compound; symmetry; case; functional; result
Ag3SbF12; P-1; neutral fluorine vacancy (V_F) (site 1 of 6), 32-atom cell; GGA-PBEsol; "M_tot per cell 1 Bohr magnetons; maximum local spin moment 0.388 Bohr magnetons"
BaMg2Ga6; Immm; (100) surface plane, 6.5 Å film; GGA-PBEsol; vacuum work function 3.75 eV